Calculated properties

non-crystalline SiO₂ carrying 4.1 OH per nm² of surface, C atom (in a molecule with no bond to the surface; bonded to 3 H and C; 3.2 Å above the adsorbate-free surface's top heavy atom; one of 2 alike) of intact adsorbed GaEt3, 0.69 nm⁻² coverage by r²SCAN on r²SCAN+rVV10 geometries (remark: one small patch, and a learned potential made the glass; the surface is metastable, as it has a lower form) => Bader atomic charge q(C) in the electronic ground state -0.02 e, final-state Bader charge of C, including the core-hole charge -1.09 e, change in adsorbate Bader electron population from the ground state to the core-hole state (overestimates electron transfer) 0.04, range of initial-state C 1s core-level shifts among like atoms (max − min) 0.20 eV
bare Mo(110) surface, C atom (bonded to H, 2 C and Ru; one of 2 alike) of intact adsorbed RuCp2, 0.89 nm⁻² coverage by r²SCAN on r²SCAN+rVV10 geometries (remark: partly dissociated, with a bond stretched by over 18%) => Bader atomic charge q(C) in the electronic ground state -0.14 e, final-state Bader charge of C, including the core-hole charge -1.23 e, change in adsorbate Bader electron population from the ground state to the core-hole state (overestimates electron transfer) 0.85
RuAl(110) (clean surface), C atom (in C5H5; bonded to H and 2 C, and to Ru of the surface; one of 5 alike) of reacted MgCp2 (split into C5H5Mg (on Al and Ru) and C5H5 (on Ru)), 1.00 nm⁻² coverage by r²SCAN on r²SCAN+rVV10 geometries (remark: other products may be lower) => Bader atomic charge q(C) in the electronic ground state -0.11 e, final-state Bader charge of C, including the core-hole charge -1.22 e, change in adsorbate Bader electron population from the ground state to the core-hole state (overestimates electron transfer) 0.83, range of initial-state C 1s core-level shifts among like atoms (max − min) 0.32 eV
hydroxylated monoclinic HfO2(-111), with 2.3 terminal OH and 2.3 bridging OH per nm², C atom (bonded to H, N and C; one of 2 alike) of intact adsorbed pyridine, coverage 0.76 per nm² by r²SCAN on r²SCAN+rVV10 geometries => Bader atomic charge q(C) in the electronic ground state 0.48 e, final-state Bader charge of C, including the core-hole charge -0.72 e, change in adsorbate Bader electron population from the ground state to the core-hole state (overestimates electron transfer) 0.12
TiN(100) (clean surface), C atom (bonded to 3 H and N; one of 6 alike) of intact adsorbed HfCp(NMe2)3, 0.86 nm⁻² coverage by r²SCAN on r²SCAN+rVV10 geometries => Bader atomic charge q(C) in the electronic ground state 0.35 e, range of initial-state C 1s core-level shifts among like atoms (max − min) 0.25 eV
4H-SiC (P63mc), Ge on Si's site next to a vacancy of C, 4H polytype, charge +2, on the C site with 4 Si at 1.89 Å and the Si site with 4 C at 1.89 to 1.90 Å by r²SCAN (remark: the vacancy's electrons may be shared out unevenly) => C Bader charge averaged over 3 atoms located 2.4 Å from the center of the defect -2.40 e, Si Bader charge averaged over 2 atoms located 2.5 Å from the center of the defect 2.31 e, Si Bader charge (one atom, 2.6 Å from the defect center) 2.45 e, C Bader charge averaged over 6 atoms located 3.2 Å from the center of the defect -2.74 e, C Bader charge averaged over 2 atoms located 3.8 Å from the center of the defect -2.74 e, C Bader charge (one atom, 3.9 Å from the defect center) -2.75 e
H-terminated Si(111) (one H per top-layer Si atom), C atom (in C5H9O2; bonded to H, O and 2 C) of reacted acetylacetone (enol) (turned into C5H9O2 (with H from the slab, on Si)), 0.87 nm⁻² coverage by r²SCAN on r²SCAN+rVV10 geometries (remark: other products may be lower) => Bader atomic charge q(C) in the electronic ground state 0.51 e, final-state Bader charge of C, including the core-hole charge -0.61 e, change in adsorbate Bader electron population from the ground state to the core-hole state (overestimates electron transfer) 0.17
(2×2)-O_hcp/Ru(0001) at θ_O = 0.25, C atom (in C2H5; bonded to 2 H and C, and to 2 Ru of the surface) of reacted RuCpEt(CO)2 (split into C7H5O2Ru (on Ru) and C2H5 (on Ru)), 0.99 nm⁻² coverage by r²SCAN on r²SCAN+rVV10 geometries (remark: other products may be lower) => Bader atomic charge q(C) in the electronic ground state -0.22 e, final-state Bader charge of C, including the core-hole charge -1.08 e, change in adsorbate Bader electron population from the ground state to the core-hole state (overestimates electron transfer) 0.78
bare Ir(111) surface, C atom (bonded to 3 H and C; C-C 1.52 Å) of intact adsorbed Ru(EtCp)2, 0.98 nm⁻² coverage by r²SCAN on r²SCAN+rVV10 geometries (remark: partly dissociated, with a bond stretched by over 18%; at best metastable, as a reacted form is lower) => Bader atomic charge q(C) in the electronic ground state 0.01 e
beta-trisilicon tetranitride (P6₃/m), magnesium–carbon complex (Mg(Si)–C(Si)), charge -2, atom: C with 3 N at 1.32 to 1.43 Å, part of the defect by r²SCAN => ground-state q_Bader(C) 1.64 e
dititanium nitride (P4₂/mnm), carbon at an interstitial site, a further low-energy defect structure, host N dislodged to an off-lattice position by C taking its site, 6 Ti and 1 N around the C atom, which lies 0.13 Å from the closest ideal N site by r²SCAN => q_Bader(C) -2.22 e, V_Bader(C) 13.7 Å3
bare monoclinic-phase ZrO₂ (1̄11) substrate, C atom (in C5HF6O2; bonded to O and 2 C; one of 2 alike) of reacted hexafluoroacetylacetone (enol) (split into C5HF6O2 (on Zr) and H (on O)), 0.75 nm⁻² coverage by r²SCAN on r²SCAN+rVV10 geometries (remark: other products may be lower; less sure, as electrons probably drifted into a level that the hole pulls down) => final-state Bader charge of C, including the core-hole charge -0.23 e, change in adsorbate Bader electron population from the ground state to the core-hole state (overestimates electron transfer) 0.27